DFT results

Formula & Case & Functional & Remark & per-cell infrared absorption intensity summed over x and y in the surface plane [km/mol] \\
\hline
amorphous SiO2 surface carrying 4.1 × 10¹⁴ OH/cm² & band of the symmetric C-H stretch of CH3 bonded to C (mixed with the symmetric C-H stretch of CH2 bonded to two C; one mode per cell) at the reacting site before the step O-H* + O-Si(nPr)Cl2* → (O)2Si(nPr)Cl* + HCl (earlier: Si(nPr)Cl3 binds at O-H and loses Cl as HCl), 1.5 nm² per periodic cell & DFT-PBEsol & not checked against measurements; one small patch, and a learned potential made the glass; rough, from few k-points & 32 \\